Within optB88-vdW//rev-vdW-DF2, the reaction NH3* + F* → NH2* + HF* on Mo(321) precovered with 10.8 F per nm² (1.11 nm² surface supercell) (remark: the same calculation in rev-vdW-DF2 missed its lab check on clean surfaces' barriers) is found to have an Ea of the reverse step, with the products adsorbed apart as the reference of 0.40 eV.